DFT results

| Formula | Space group | Functional | Energy above hull [meV/atom] | Cohesive energy [eV/atom] | Density [g/cm³] |
|---|---|---|---|---|---|
| CsSiB3O7 | Pna21 | r²SCAN | 0.0 | 6.36 | 3.13 |